Computed values

r2SCAN+rVV10 predicts that hexagonal potassium phosphide (0001) on orthorhombic Zn2PN3 (100) has a work per unit area to separate the interface into two free surfaces of 0.859 J m⁻², a d_min (film–substrate) of 2.26 Å and an interface dipole potential step ΔV of -2.15 eV.

r2SCAN+rVV10 predicts that P6/mmm TaB2(0001) on P21/m Pt6Si5(001) has a work per unit area to separate the interface into two free surfaces of 4.79 J m⁻², a d_min (film–substrate) of 2.48 Å and a contact potential difference of -0.137 eV.

r2SCAN+rVV10 predicts that Re(0001) on Ti-ended Ti2SC(0001) (211 MAX structure) has a reversible work per unit area to separate the interface into two free surfaces of 4.93 J m⁻², a work of adhesion W_ad (at most 2γ_metal) of 4.93 J m⁻², a contact angle of 57.5 ° and an interfacial separation of 2.32 Å.

r2SCAN+rVV10 predicts that cubic strontium oxide (100) on cubic cesium lead fluoride (100) has a work per unit area to separate the interface into two free surfaces of 0.406 J m⁻², a d_min (film–substrate) of 2.53 Å and an interface dipole potential step ΔV of 0.837 eV.

r2SCAN+rVV10 gives cubic rubidium fluoride (100) on cubic potassium zinc fluoride (100) a work per unit area to separate the interface into two free surfaces of 1.40 J m⁻², a d_min (film–substrate) of 2.03 Å and an interface dipole potential step ΔV of -2.33 eV.

r2SCAN+rVV10 predicts that cubic gold (110) on cubic barium stannate (110), coincidence cell 2 (remark: this method failed a lab check: work of separation) has a work per unit area to separate the interface into two free surfaces of 1.29 J m⁻².

r2SCAN+rVV10 predicts that cubic magnesium oxide (100) on tetragonal Ca2ZnN2 (001) has a work per unit area to separate the interface into two free surfaces of 0.626 J m⁻², a d_min (film–substrate) of 2.23 Å and an interface dipole potential step ΔV of 0.589 eV.

r2SCAN+rVV10 gives hexagonal cadmium bromide (0001) [4H polytype] on hexagonal indium nitride (10-10) a work per unit area to separate the interface into two free surfaces of 0.345 J m⁻², a d_min (film–substrate) of 3.32 Å and an interface dipole potential step ΔV of -0.335 eV.

r2SCAN+rVV10 predicts that tetragonal rubidium tetrafluoroaluminate (001) on orthorhombic GeAsSe (001) has a work per unit area to separate the interface into two free surfaces of 0.129 J m⁻², a d_min (film–substrate) of 3.68 Å and an interface dipole potential step ΔV of -0.0535 eV.

r2SCAN+rVV10 gives hexagonal gallium nitride (11-20) on orthorhombic calcium orthogermanate (010) a work per unit area to separate the interface into two free surfaces of 1.29 J m⁻², a d_min (film–substrate) of 1.85 Å and an interface dipole potential step ΔV of 1.35 eV.

r2SCAN+rVV10 predicts that an iridium (001)/tantalum pentoxide (100) stack (remark: this method failed a lab check: a work of adhesion's change between two substrates) has a reversible work per unit area to separate the interface into two free surfaces of 1.68 J m⁻², a work of adhesion W_ad (at most 2γ_metal) of 1.68 J m⁻² and a contact angle of 122 °.

r2SCAN+rVV10 predicts that I41/a AgTcO4(001) on Pbca HfO2(010) has a work per unit area to separate the interface into two free surfaces of 1.58 J m⁻², a d_min (film–substrate) of 2.11 Å and an interface dipole potential step ΔV of -0.362 eV.

r2SCAN+rVV10 gives cubic YNiSb (110) on tetragonal zirconia (100) a work per unit area to separate the interface into two free surfaces of 1.46 J m⁻², a d_min (film–substrate) of 1.94 Å and an interface dipole potential step ΔV of 0.738 eV.

r2SCAN+rVV10 predicts that Fm-3m Ir(110) on P63/mmc TiSe(10-10) has a work per unit area to separate the interface into two free surfaces of 3.97 J m⁻², a d_min (film–substrate) of 2.44 Å and a contact potential difference of 1.10 eV.

r2SCAN+rVV10 predicts that cubic lithium chloride (100) on rhombohedral KLaO2 (10-14) has a work per unit area to separate the interface into two free surfaces of 0.718 J m⁻², a d_min (film–substrate) of 1.92 Å and an interface dipole potential step ΔV of 2.11 eV.

r2SCAN+rVV10 predicts that Fm-3m Cu(110) on Aem2 Ta3S2(010) has a work per unit area to separate the interface into two free surfaces of 1.13 J m⁻², a d_min (film–substrate) of 2.12 Å and a contact potential difference of -0.480 eV.

r2SCAN+rVV10 predicts that tetragonal calcium hydride chloride (001) on tetragonal bismuth oxyselenide (101) has a work per unit area to separate the interface into two free surfaces of 0.220 J m⁻², a d_min (film–substrate) of 3.36 Å and an interface dipole potential step ΔV of 0.0563 eV.

r2SCAN+rVV10 gives Fm-3m NaI(100) on Pm-3m KHgF3(100), fit 4 a work per unit area to separate the interface into two free surfaces of 0.859 J m⁻², a d_min (film–substrate) of 2.11 Å and an interface dipole potential step ΔV of -0.202 eV.

r2SCAN+rVV10 predicts that orthorhombic lanthanum gallate (110) on orthorhombic BiGaO3 (010) has a work per unit area to separate the interface into two free surfaces of 1.03 J m⁻², a d_min (film–substrate) of 2.13 Å and an interface dipole potential step ΔV of 0.753 eV.

r2SCAN+rVV10 predicts that hexagonal beryllium oxide (10-10) on hexagonal gallium nitride (10-10) has a work per unit area to separate the interface into two free surfaces of 0.866 J m⁻² and an interface dipole potential step ΔV of -0.214 eV.

r2SCAN+rVV10 predicts that hexagonal ruthenium (10-10) on orthorhombic molybdenum trioxide (100) (remark: this method failed a lab check: work of separation) has a work per unit area to separate the interface into two free surfaces of 1.33 J m⁻².

r2SCAN+rVV10 gives Fm-3m LiF(100) on Fm-3m SnF3(100) a work per unit area to separate the interface into two free surfaces of 0.304 J m⁻², a d_min (film–substrate) of 1.88 Å and an interface dipole potential step ΔV of -1.73 eV.

r2SCAN+rVV10 predicts that cubic barium oxide (100) on rhombohedral calcium cyanamide (01-12) has a work per unit area to separate the interface into two free surfaces of 0.500 J m⁻², a d_min (film–substrate) of 2.30 Å and an interface dipole potential step ΔV of -0.753 eV.

r2SCAN+rVV10 gives rhombohedral gallium oxide (01-12) on hexagonal gallium nitride (11-20) a work per unit area to separate the interface into two free surfaces of 3.06 J m⁻², a d_min (film–substrate) of 1.90 Å and an interface dipole potential step ΔV of -0.145 eV.